{"formula": "thermal ALD of IrSi on Si-terminated IrSi(011) (axes b < a < c) from IrCp(CO)2, then Si2Cl6, then H2", "case": "doses: 10 Pa for 2 s then 100 Pa for 10 s then 100 Pa for 10 s, with 5 s purges", "xc": "a mean-field microkinetic model on optB88-vdW//rev-vdW-DF2 (worse than guessing on published processes)", "remark": "this model missed its lab check; growth from the precursor alone may be false; the precursor already loosens a ligand as it lands; the model has no sink for the precursor's carbon, so any that stays limits growth; self-limited growth, off the film's composition, with solid C favoured", "net GPC (Ir, 300 °C) [atoms/nm²]": 3.5, "net GPC (Si, 300 °C) [atoms/nm²]": 0.64, "net GPC (Ir, 400 °C) [atoms/nm²]": 9.8, "net GPC (Si, 400 °C) [atoms/nm²]": 1.7}
{"formula": "non-crystalline In-Zn oxide of metal composition In:Zn = 1:3", "case": "In atom (with a share of the trapped electrons; neighbours O at 2.12, 2.24, 2.31, 2.33 and 2.33 Å; nearest metal Zn at 2.84 Å; 2.01 Å from the defect) at an O vacancy (charge 0; the missing O was bonded to 3 In and 1 Zn; nearest metals In at 2.0 Å, In at 2.0 Å, In at 2.7 Å, Zn at 2.7 Å and Zn at 2.9 Å)", "xc": "HSE06 ΔSCF on r2SCAN geometries", "remark": "not checked against measurements; a learned potential made the glass; it may ionize in a larger cell", "EB(In 3d) − ⟨EB(In 3d, defect-free film)⟩ [eV]": -0.57}
{"formula": "bare β-Si3N4(0001)", "case": "etch step *NH2 + *NH → *N + NH3(g) (NH3 forming from NH2 and a neighbouring NH; once the site has reacted with 3 HCl), 1.50 nm² cell", "xc": "HSE06-D3(BJ)//r2SCAN+rVV10", "remark": "not checked against measurements; the surface is metastable, as it has a lower form", "desorption energy of the product molecule [eV]": 2.22}
{"formula": "isolated neutral Y–Pb diatomic system", "case": "lowest state found, E_int/Vnn, with Vnn the nuclear repulsion energy", "xc": "scalar-relativistic r2SCAN", "remark": "not checked against measurements", "screening function Φ(R = 0.35 Å)": 0.0820, "screening function Φ(R = 0.4 Å)": 0.0646, "screening function Φ(R = 0.45 Å)": 0.0509, "screening function Φ(R = 0.5 Å)": 0.0405, "screening function Φ(R = 0.6 Å)": 0.0268, "screening function Φ(R = 0.7 Å)": 0.0184}
{"formula": "D022 Al3Ti(112) / 7.3 F atoms per nm² / D022 Al3Ti(112) junction", "case": "bottom-up stacking order, aligned close-packed rows, the two electrodes twinned with respect to each other", "xc": "r2SCAN + Landauer transport", "remark": "this method missed its lab check on sharp joins of pure metals; an idealized interface; a lower structure may exist", "areal resistance [fΩ m²]": 2.86, "⟨R⟩, average electron reflection probability [%]": 59.6, "Landauer conductance divided by cross-sectional area [×10¹⁵ S/m²]": 0.2082}
{"formula": "hydroxylated m-HfO2(-111) with terminal and bridging OH coverages of 2.3 and 2.3 nm⁻²", "case": "F atom (bonded to S; one of 5 alike) of intact adsorbed SF6, adsorbed at an areal density of 0.76/nm²", "xc": "r2SCAN ΔSCF on r2SCAN+rVV10 geometries", "remark": "not checked against measurements; less sure, as electrons probably drifted into a level that the hole pulls down", "F 1s binding energy shift relative to F bonded to S in gas-phase SF6 [eV]": -0.91, "screening contribution to the F 1s binding energy shift with respect to F bound to S in gaseous SF6 [eV]": -1.29}
{"formula": "amorphous Al2O3 with 7.2 F per nm²", "case": "reaction Al(OCH3)* + 2 F* → Al vacancy + AlF2(OCH3)(g) at a top Al atom (originally bonded to 2 O and 2 F), 1.11 nm² cell", "xc": "r2SCAN+rVV10", "remark": "not checked against measurements; one patch of a glass that a learned potential made; the surface is metastable, as it has a lower form", "energy required for desorption of the etch product [eV]": 3.72}
{"formula": "isolated neutral H–Zn diatomic system", "case": "lowest-energy state found, separate α and β spatial orbitals", "xc": "scalar-relativistic r2SCAN", "S² expectation value at an internuclear distance of 0.05 Å": 0.76, "S² expectation value at an internuclear distance of 0.07 Å": 0.76, "S² expectation value at an internuclear distance of 0.1 Å": 0.76, "S² expectation value at an internuclear distance of 0.125 Å": 0.76, "S² expectation value at an internuclear distance of 0.15 Å": 0.76, "S² expectation value at an internuclear distance of 0.2 Å": 0.76}
{"formula": "silanol-terminated SiO2(101) in the α-cristobalite structure, αOH = 4.9 OH/nm² (single silanols only)", "case": "reaction O-SiMe2(NMe2)* + OH → O-SiMe(NMe2)(CH2)* + H2O (hydrogen abstraction by a radical; following O-H* + SiMe2(NMe2)2 → O-SiMe2(NMe2)* + HNMe2; the grafted Si is bonded to one O of the surface), A = 1.63 nm² per surface cell", "xc": "RPBE//r2SCAN+rVV10", "remark": "not checked against measurements; no saddle was found", "overall barrier height, largest energy difference between any state and a later, higher one, counting desorption [eV]": 0.00}
{"formula": "CF3COOH adsorbed on bare Mo(110)", "case": "coverage 0.89 per nm², intact", "xc": "vdW-DF2", "remark": "the same calculation in r2SCAN+rVV10 missed its lab check", "E_ads (negative for stable adsorption) [eV]": -1.65}
{"formula": "clean AlN(11-20)", "case": "reaction Ge (adatom) + Al (top layer) → Ge (top layer) + Al (adatom) (an adatom's exchange into the top layer), 1.07 nm² cell", "xc": "transition-state theory on HSE06-D3(BJ)//r2SCAN+rVV10", "remark": "not checked against measurements; a higher saddle may lie on the way", "log10 of the rate constant in s⁻¹ at 1100 °C": 3.4, "log10 of the rate constant in s⁻¹ at 1350 °C": 4.9, "log10 of the rate constant in s⁻¹ at 1600 °C": 6.0}
{"formula": "beta-Ga2O3", "sg": "C2/m, No. 12", "case": "O_i center, lowest formation energy configuration for each q", "xc": "r²SCAN", "remark": "the supercell may bias an open shell's anisotropy; not checked against measurements", "minimum eigenvalue of the elastic dipole tensor P(q = +1), electron chemical potential at the VBM (positive for a defect that expands the host) [eV]": 7.0, "middle eigenvalue of the elastic dipole tensor, charge state +1, EF at the valence band maximum (positive for lattice expansion) [eV]": 9.7, "P1 in the +1 charge state for EF = Ev (elastic dipole principal values ordered P1 ≥ P2 ≥ P3, positive for dilatation of the crystal) [eV]": 14.6}
{"formula": "bare Cu(111) slab", "case": "C atom (bonded to N, and to 3 Cu of the surface) of intact adsorbed CN, adsorbed at an areal density of 1.14/nm²", "xc": "RPBE ΔSCF on r2SCAN+rVV10 geometries", "remark": "its lab check passed, but had no case like this", "C 1s binding energy (referenced to the Fermi level, calibrated to one measured line) [eV]": 283.98}
{"formula": "rocksalt ZrN", "case": "Si_N center", "xc": "PBEsol", "remark": "not checked against measurements", "relaxation volume [Å^3]": 13.5, "slope of the defect formation energy versus biaxial strain in the (001) plane (tensile positive) [meV/%]": -366, "formation energy change per unit tensile strain under [100] uniaxial stress [meV/%]": -154}
{"formula": "amorphous In-Ga-Zn oxide (In:Ga:Zn = 5:1:6)", "case": "O atom (neighbours Zn at 2.00 Å (which has 5 O), In at 2.16 Å (6 O), In at 2.20 Å (6 O), In at 2.21 Å (6 O); 3.61 Å from the defect) at an O vacancy holding one H (charge -1; as H on metal; the missing O was bonded to 4 In; nearest metals In at 1.7 Å, In at 2.2 Å, In at 2.3 Å, In at 2.6 Å and In at 3.7 Å)", "xc": "HSE06 on r2SCAN geometries", "remark": "such values missed their lab check; a learned potential made the glass; it may ionize in a larger cell; metals trap two of the electrons, and in HSE06 such forms are almost never as stable as charge +1", "¹⁷O quadrupolar coupling constant C_Q [MHz]": 2.64, "electric field gradient asymmetry parameter": 0.06}
{"formula": "the reaction CHCHO* → C2H2* + O* on Rh(111)", "xc": "RPBE//rev-vdW-DF2", "remark": "not checked against measurements", "surface reaction energy ΔE, each adsorbate in its own cell [eV]": -0.14}
{"formula": "amorphous indium gallium zinc oxide with an atomic ratio of In:Ga:Zn = 1:2:1", "case": "Ga atom (bonded to 5 O at 1.84 to 2.09 Å), quenched sample no. 1, free of defects", "xc": "r²SCAN", "remark": "such values missed their lab check; a learned potential made the glass", "⁷¹Ga C_Q [MHz]": -11.3, "electric field gradient asymmetry parameter": 0.24}
{"formula": "NH2- and H-covered AlN(10-10), each outermost Al bearing one NH2 and each outermost N one H", "case": "reaction N-H* + HfCl4 → N-HfCl3* + HCl (first ligand exchange), A = 0.93 nm² per surface cell", "xc": "r2SCAN+rVV10", "remark": "other bonds change too", "ZPE correction to the activation barrier, relative to the adsorbed state [eV]": -0.04, "ΔE_ZPE of the TS with respect to the separated reactants [eV]": 0.02, "ZPE correction to the reaction energy, separated reactants → separated products [eV]": -0.14}
{"formula": "elementary step Ir(CF3C(O)CC(CF3)O)(CO)2* → Ir(CO)2* + CF3C(O)CC(CF3)O* over the Ir(211) slab", "xc": "r2SCAN+rVV10//rev-vdW-DF2", "remark": "the same calculation in rev-vdW-DF2 missed its lab check", "activation barrier relative to the adsorbed reactant [eV]": 0.19}
{"formula": "otherwise clean GaN(10-10) surface", "case": "reaction SiH3* + H* → SiH2* + H2(g) (elimination from an adsorbed fragment; the group's H leaves with the other site's H) at two bonded surface atoms (Ga-H and N-SiH3), A = 1.32 nm² per surface cell", "xc": "r2SCAN+rVV10", "net Bader charge of the reacting Ga atom at the saddle point [e]": 1.61, "net Bader charge of the reacting Si atom at the saddle point [e]": 1.59}
{"formula": "Ru", "sg": "P63/mmc, No. 194", "xc": "PBEsol on rescaled r2SCAN geometries", "bulk density of states at the Fermi energy [states/(eV atom)]": 0.777}
{"formula": "the aqueous equilibrium [In(H2O)6]³⁺ + C2H2N3⁻ ⇌ [In(C2H3N3)(OH)(H2O)4]²⁺ + H2O", "case": "ligand, in any protonation state: 1,2,3-triazole", "xc": "PBE0-D3(BJ)/SMD//B3LYP-D4 with 12 explicit outer waters", "remark": "the same calculation in ωB97M-V/SMD missed its lab check; the method's mean absolute error on like measurements is 2.2 log units", "log10 of the stability constant at 25 °C": 7.5}
{"formula": "amorphous carbon-doped silicon oxide (SiCOH) with a methyl/Si molar ratio of one third (represented by Si30C10O55H30)", "case": "one CH4 molecule, site of lowest insertion energy in one supercell, nearest atom of the unperturbed glass 2.55 Å from its center, tightest contact H–H 2.41 Å, thermal motion neglected", "xc": "r2SCAN+rVV10", "remark": "the glass is a bond-switching model", "atoms-in-molecules (AIM) net molecular charge [e]": 0.00, "longest molecular bond length [Å]": 1.092, "maximum host-atom displacement [Å]": 0.20, "glass deformation energy E_def [eV]": 0.01}
{"formula": "Si-O bond breaking by HF2⁻ (aqueous, SiO_xN_y cluster model SiF3-OSi(NH2)3)", "case": "3 additional explicit water molecules, 1 M etchant, associative mechanism", "xc": "ωB97M-V/C-PCM//B3LYP-D4", "remark": "this method missed its lab check; the change with temperature is unreliable", "log10(k_Eyring/s⁻¹) per bond at 80 °C with 1 mol/L etchant": 3.8}
{"formula": "dissociation of gas-phase HfBr3⁺ into HfBr2⁺ and Br", "xc": "ωB97M-V//ωB97X-D3(BJ)", "remark": "not checked against measurements", "dissociation energy at 0 K [eV]": 4.24}
{"formula": "isolated neutral Ga–Pb diatomic system", "case": "lowest-energy electronic solution found, vs. two non-interacting atoms", "xc": "scalar-relativistic PBE0", "remark": "not checked against measurements", "interaction energy at a separation of 0.35 Å [eV]": 8808.2, "interaction energy at a separation of 0.4 Å [eV]": 6068.9, "interaction energy at a separation of 0.45 Å [eV]": 4295.8, "interaction energy at a separation of 0.5 Å [eV]": 3072.9, "interaction energy at a separation of 0.6 Å [eV]": 1622.9, "interaction energy at a separation of 0.7 Å [eV]": 921.2}
{"formula": "InGaZnO4", "sg": "P2/m, No. 10", "case": "S_O center, ordered-cation cell, O site, neighbours 2 Ga + 2 Zn, d_avg = 1.99 Å, M = 1 μB (q = +3), M = 0 μB (q = +2), metastable at q = +3", "xc": "HSE06", "remark": "one charge is never the lowest (negative U); an unsure charge correction; such values missed their lab check", "Franck–Condon energy EFC in final charge state +3, from the ground-state geometry of initial charge state +2 [eV]": 0.83, "dimensionless Huang–Rhys coupling constant S for the defect relaxing in charge state +3 from its charge +2 geometry": 35, "1D effective phonon energy ħΩ, charge +3, +3/+2 CCD [meV]": 18, "Franck–Condon energy EFC in final charge state +2, from the ground-state geometry of initial charge state +3 [eV]": 1.08, "dimensionless Huang–Rhys coupling constant S for the defect relaxing in charge state +2 from its charge +3 geometry": 47, "1D effective phonon energy ħΩ, charge +2, +3/+2 CCD [meV]": 19}
{"formula": "In(CH2)(CH3)2 + CH4 abstraction channel of the gas-phase In(CH3)3 + CH3 reaction", "xc": "PW6B95-D3(BJ)//ωB97X-D3(BJ)", "H(products) − H(reactants) at 298 K [kJ/mol]": -21.5}
{"formula": "antipolar o-ZrO2 (Pbca) with 6.25% of cation sites occupied by Y and 6.25% by Ta", "case": "Zr28Y2Ta2O64 SQS supercell, one configuration, matched to the polar phase's (001) plane at 0% biaxial strain, own lowest-energy orientation", "xc": "PBEsol", "remark": "not checked against measurements", "pseudocubic lattice parameter, shortest axis [Å]": 5.033, "intermediate edge length of the pseudocubic cell [Å]": 5.059, "largest pseudocubic lattice parameter [Å]": 5.260}
{"formula": "gaseous MnH(CO)4", "case": "name: tetracarbonylhydridomanganese", "xc": "ωB97M-V//ωB97X-D3(BJ)", "remark": "not checked against measurements", "vertical ionization energy [eV]": 8.56, "VDE (anion) [eV]": 2.29}
{"formula": "isolated neutral F–Ir diatomic system", "case": "CM-frame energies, classical scattering off the repulsive wall of the lowest electronic state found", "xc": "scalar-relativistic ωB97M-V", "remark": "not checked against measurements", "momentum-transport cross section for collisions at 100 eV [Å²]": 3.01, "momentum-transport cross section for collisions at 300 eV [Å²]": 1.87, "momentum-transport cross section for collisions at 1000 eV [Å²]": 1.00, "momentum-transport cross section for collisions at 3000 eV [Å²]": 0.497}
{"formula": "HCl/monoclinic ZrO2(001) adsorption system, bare surface", "case": "coverage 0.93 per nm², reacted: split into Cl (on Zr) and H (on O), 1 Cl-H bond opened", "xc": "ωB97M-V//r2SCAN+rVV10", "remark": "not checked against measurements; the surface is metastable, as it has a lower form", "reactive adsorption energy E_ads vs. gas-phase adsorbate (more negative = stronger binding) [eV]": -3.02}